Task: estimate the RPBE//rev-vdW-DF2 result for the surface step MoF5* + H* → MoF4* + HF* on the (110) face of molybdenum (remark: this method puts whole depositions too far uphill).
Answer: ΔE of reaction with adsorbates at infinite separation 1.02 eV

Q: What does rev-vdW-DF2 give for the surface step CHCHCHCCHO* + O* → CHCHCHCCO* + OH* on the (111) face of copper (remark: not checked against measurements)?
A: The ΔE of reaction with adsorbates at infinite separation is -0.12 eV.

Q: What does HSE06-D3(BJ)//r2SCAN+rVV10 give for the reaction Si2H6 → SiH3* + SiH3* on clean p(2×2)-reconstructed Si0.5Ge0.5(100) surface with asymmetric dimers (1.22 nm² periodic slab model) (remark: not checked against measurements; one random arrangement of the alloy)?
A: The reaction energy from the separated reactants to the adsorbed products is -2.36 eV.

Task: estimate the rev-vdW-DF2 result for the step from cyclo[C(C(C)(CH3))CHCHC(CH2)CHCH]* and O* (initial state) to cyclo[C(C(C)(CH3))CHCC(CH2)CHCH]* and OH* (final state) on the Ru(0001) facet (remark: not checked against measurements).
Answer: ΔE of reaction with adsorbates at infinite separation 1.03 eV

Task: estimate the RPBE//r2SCAN+rVV10 result for the etch step *CoBr + *Br → CoBr2(g) (the Co is an adatom, and takes Br from the terrace) on Co(0001) with its terrace covered by 4.8 Br per nm² (in-plane supercell area: 0.84 nm2) (remark: not checked against measurements; the product is barely a minimum).
Answer: ΔE_r for forming the adsorbed products, before they desorb 0.06 eV

Q: What does r2SCAN+rVV10//rev-vdW-DF2 give for the surface reaction Al(CH3)3Cl(a) → Al(CH3)2Cl(a) + CH3(a) over Al-terminated TiAl(110) (γ phase) (remark: this method puts whole depositions too far uphill; the slab's lower magnetic state isn't used)?
A: The ΔE of reaction with adsorbates at infinite separation is -0.54 eV.

Task: estimate the r2SCAN+rVV10//rev-vdW-DF2 result for the reaction CH3N(CH3)CH2CHCH2* → N(CH3)2* + CH2CHCH2* on Al-terminated θ-CuAl2(001) (remark: not checked against measurements).
Answer: ΔE of reaction with adsorbates at infinite separation -0.77 eV

Q: What does optB88-vdW//rev-vdW-DF2 give for the reaction star-C4* → CCC* + C* on Si-terminated tetragonal MoSi2(112) (star-C4: three bare carbon atoms around a fourth) (remark: not checked against measurements; the surface itself rearranges)?
A: The ΔE of reaction with adsorbates at infinite separation is -0.31 eV.

Q: What does RPBE//rev-vdW-DF2 give for the reaction SiHCl* → SiCl* + H* on Rh(111) (remark: not checked against measurements)?
A: The ΔE of reaction with adsorbates at infinite separation is -0.83 eV.

Task: estimate the optB88-vdW//rev-vdW-DF2 result for CH3N(CH3)CH2CHN(CH2)CH3_ads → CH3N(CH3)CH2CHN(CH2)CH2_ads + H_ads on silicon-terminated NiSi2(111) (remark: not checked against measurements).
Answer: ΔE of reaction with adsorbates at infinite separation -0.32 eV

Q: What does r2SCAN+rVV10//rev-vdW-DF2 give for the reaction Mo((CH3)3CN)2(N(CH3)2)2(NH)* → Mo((CH3)3CN)2(N(CH3)2)2* + NH* on Mo/N-terminated β-Mo2N(001) (remark: this method puts whole depositions too far uphill)?
A: The ΔE of reaction with adsorbates at infinite separation is -1.34 eV.

Q: What does PBE0-D3(BJ) on r2SCAN+rVV10 geometries give for the reaction Si-O + H2O → Si-OH + H-O of one molecule with one Si-O bond in fluorine-doped silicate glass (SiOF) with 7 at% F (Si36F8O68 supercell) (one bond chosen as representative, 1.62 Å long, coordination 4 O at the attacked Si and 2 Si at the leaving O, angle at that O 135°) (remark: the same calculation in r2SCAN+rVV10 missed its lab check on reaction energies; the glass is a bond-switching model)?
A: The energy change on reaction, starting from the free gas and the gas-free glass (negative when favoured) is 0.46 eV.

Task: estimate the optB88-vdW//rev-vdW-DF2 result for CH2CCCCH2(ads) → CH2CCCCH(ads) + H(ads) on CoSi2(110) with mixed Co/Si termination (remark: not checked against measurements).
Answer: ΔE of reaction with adsorbates at infinite separation 0.26 eV

Q: What does r2SCAN+rVV10 give for the reaction [CH3S]* + MoCl5 → Cl* + [CH3S]MoCl4 at a full inhibitor layer of methanethiol (bound by MeSH → CH3S* + ½ H2; 6.2 per nm²) on bare TiN(100) (1.78 nm² cell) (remark: not checked against measurements; other bonds change too)?
A: The overall energy change of reaction from isolated reactants to isolated products is -0.39 eV.

Q: What does ωB97M-V//r2SCAN+rVV10 give for the reaction O-H* + butanal → O-(butanal·H)* on methylated amorphous SiO2 with 2.8 Si-CH3/nm² and 1.4 OH/nm² (model of SiOCH) (1.45 nm² periodic slab model) (remark: not checked against measurements; one patch of a glass that a learned potential made; the slab may have a lower form)?
A: The reaction energy from the separated reactants to the adsorbed products is -0.85 eV.

Task: estimate the RPBE//r2SCAN+rVV10 result for the etch step (*Si)SiBr3 → *SiBr + SiBr2(g) (SiBr2 leaving; once the site has reacted with 2 HBr) on Si(100)(2×1)-Br, one Br atop each dimer atom (in-plane supercell area: 1.18 nm2) (remark: r2SCAN+rVV10 missed its lab check on desorption; includes the strain of a crowded layer).
Answer: reaction energy including product desorption -1.33 eV and desorption energy (E_des) of the gas-phase product -0.36 eV